Ag2HfBr2Cl4 [C2/m]
functional: r²SCAN+rVV10
remark: doubtful
hole conductivity effective mass (directional harmonic mean): 1.504 m0

Al3AsSb2 [P3m1]
functional: DFT-r2SCAN
hole conductivity effective mass (directional harmonic mean): 0.219 m0

InScO3 [R32]
functional: DFT-r2SCAN
hole conductivity effective mass (directional harmonic mean): 1.435 m0

NaCaP [P4/nmm]
functional: rSCAN
hole conductivity effective mass (directional harmonic mean): 3.095 m0

ScIn3S6 [R3]
functional: DFT-r2SCAN
hole conductivity effective mass (directional harmonic mean): 0.950 m0

Mg4NbBiN6 [Cm]
functional: DFT-PBEsol
remark: doubtful
hole conductivity effective mass (directional harmonic mean): 2.275 m0

Ca3NF3 [Pm-3m]
functional: DFT (LDA)
hole conductivity effective mass (directional harmonic mean): 0.601 m0
Hill shear modulus: 60.78 GPa
VRH Young's modulus: 149.3 GPa
elastic constant C11: 205.0 GPa
elastic constant C12: 34.73 GPa

InAlB2N4 [Pm]
functional: DFT-PBEsol
hole conductivity effective mass (directional harmonic mean): 0.667 m0
Hill shear modulus: 125.8 GPa
VRH Young's modulus: 320.5 GPa
isotropic Poisson ratio (VRH): 0.275
isotropic aggregate VP: 8.928 km s⁻¹

Ca6GeO8 [Fm-3m]
functional: HLE17
remark: doubtful
hole conductivity effective mass (directional harmonic mean): 1.702 m0

In2Ga2AlSb5 [Imm2]
functional: DFT-r2SCAN
hole conductivity effective mass (directional harmonic mean): 0.072 m0

InGa5AlSb7 [R3m]
functional: DFT-r2SCAN
remark: doubtful: the gap is so narrow that the bands may be inverted
hole conductivity effective mass (directional harmonic mean): 0.074 m0

CaAl2Te4 [P4/nbm]
functional: DFT (LDA)
hole conductivity effective mass (directional harmonic mean): 0.488 m0

BaSnN2 [I-42d]
functional: rev-vdW-DF2
hole conductivity effective mass (directional harmonic mean): 1.223 m0

Rb4H4TeSSe2 [Cm]
functional: DFT-PBEsol
hole conductivity effective mass (directional harmonic mean): 0.850 m0
Hill shear modulus: 4.47 GPa
VRH Young's modulus: 11.87 GPa
isotropic Poisson ratio (VRH): 0.326
isotropic aggregate VP: 2.331 km s⁻¹

MgCd2As2 [P-3m1]
functional: DFT-r2SCAN
hole conductivity effective mass (directional harmonic mean): 0.374 m0

SrAsPN4 [Cc]
functional: DFT-r2SCAN
hole conductivity effective mass (directional harmonic mean): 2.120 m0

Rb2Na2HgP2 [R-3m]
functional: HLE17
remark: doubtful
hole conductivity effective mass (directional harmonic mean): 1.545 m0

SrLaAgSeTe2 [Cmcm]
functional: BLYP
hole conductivity effective mass (directional harmonic mean): 0.519 m0

Mg3CdO2S2 [C2]
functional: DFT-r2SCAN
remark: doubtful
hole conductivity effective mass (directional harmonic mean): 3.286 m0

Al5PAs3Sb [R3m]
functional: DFT-PBEsol
hole conductivity effective mass (directional harmonic mean): 0.275 m0
Hill shear modulus: 37.68 GPa
VRH Young's modulus: 95.77 GPa
elastic constant C11: 126.6 GPa
elastic constant C12: 43.84 GPa

HfPt3S8 [P-3m1]
functional: DFT (LDA)
remark: doubtful: the gap is so narrow that the bands may be inverted
hole conductivity effective mass (directional harmonic mean): 1.215 m0

RbBaSb [P63/mmc]
functional: DFT-PBEsol
remark: doubtful: the gap is so narrow that the bands may be inverted
hole conductivity effective mass (directional harmonic mean): 0.151 m0

CsRbLi2Se2 [P4mm]
functional: DFT-PBEsol
hole conductivity effective mass (directional harmonic mean): 0.874 m0
Hill shear modulus: 12.78 GPa
VRH Young's modulus: 31.90 GPa
elastic constant C11: 43.49 GPa
elastic constant C12: 10.10 GPa

CsYRuH6 [F-43m]
functional: N12
remark: doubtful
hole conductivity effective mass (directional harmonic mean): 3.490 m0

LiIrO2 [P-3m1]
functional: DFT-PBEsol
remark: doubtful
hole conductivity effective mass (directional harmonic mean): 1.871 m0

AgMgCuSe2 [P2/c]
functional: DFT (LDA)
hole conductivity effective mass (directional harmonic mean): 0.562 m0

ZnCrO4 [P2/c]
functional: EV93
hole conductivity effective mass (directional harmonic mean): 1.241 m0

Ga3B4P7 [I-4m2]
functional: r²SCAN+rVV10
hole conductivity effective mass (directional harmonic mean): 0.250 m0

Sr2ZnO2Br2 [C2/m]
functional: r²SCAN+D3(BJ)-ATM
hole conductivity effective mass (directional harmonic mean): 1.847 m0

CaSnBr4 [C2/m]
functional: DFT (LDA)
hole conductivity effective mass (directional harmonic mean): 0.713 m0
Hill shear modulus: 10.32 GPa
VRH Young's modulus: 26.64 GPa
isotropic Poisson ratio (VRH): 0.291

Na6OTe2 [P-3m1]
functional: mBJ
remark: doubtful
hole conductivity effective mass (directional harmonic mean): 1.124 m0

AgGeP [R3m]
functional: BEEF-vdW
hole conductivity effective mass (directional harmonic mean): 0.303 m0
Hill shear modulus: 24.47 GPa
VRH Young's modulus: 63.69 GPa
elastic constant C11: 96.31 GPa
elastic constant C12: 19.45 GPa